DFT results

At the LAK with a full core hole on r²SCAN geometries level, an O atom (neighbours Zn at 1.93 Å (which has 4 O), In at 2.03 Å (6 O), In at 2.25 Å (6 O)) in amorphous mixed oxide of indium, gallium and zinc in the atomic proportions 5:1:6 (defect-free quenched configuration #4, spectral broadening 1 eV, measured ZnO peak used as the energy calibration standard) (remark: such values missed their lab check; a learned potential made the glass) shows an onset energy of the oxygen K-edge NEXAFS spectrum at the 0.25 Mb level of 531.06 eV, an O K-edge absorption centroid position in the 528–548 eV window of 538.22 eV, an O K-edge NEXAFS peak position (1st of 2) of 534.1 eV and an energy of the 2nd of 2 maxima in the oxygen K-edge X-ray absorption spectrum of 538.2 eV.
According to LAK with a full core hole on r²SCAN geometries, an O atom (neighbours Zn at 1.91 Å (which has 4 O), Zn at 2.06 Å (5 O), In at 2.15 Å (5 O), In at 2.35 Å (6 O); 1.79 Å from the defect) at an O vacancy (charge +2; the missing O was bonded to 1 In, 1 Ga and 1 Zn; nearest metals In at 2.1 Å, Ga at 2.3 Å, Zn at 2.4 Å, In at 3.0 Å and In at 3.4 Å) in amorphous InGaZnO4 (1 eV broadening, energy scale calibrated to ZnO's measured peak) (remark: such values missed their lab check; a learned potential made the glass) has an onset energy of the oxygen K-edge NEXAFS spectrum at the 0.25 Mb level of 531.47 eV, an O K-edge absorption centroid position in the 528–548 eV window of 538.12 eV, an O K-edge NEXAFS peak position (1st of 3) of 533.7 eV, an energy of the 2nd of 3 maxima in the oxygen K-edge X-ray absorption spectrum of 537.4 eV and a position of the 3rd of 3 oxygen K-edge X-ray absorption peaks of 542.0 eV.